Simulation summary

PBEsol run on TaPt2Al5 (I4/mmm) finished: formation energy = -0.59 eV per atom
PBEsol run on RhSnS (P21/c) finished: formation energy = -0.63 eV per atom
LDA run on Cd2PbSiAs4 (I-42m) (remark: doubtful: it includes the strain energy of another functional's geometry) finished: formation energy = 0.02 eV per atom
SevenNet-0+D3(BJ) (machine-learned potential) run on In2SnI6 (R3) finished: formation energy = -0.78 eV per atom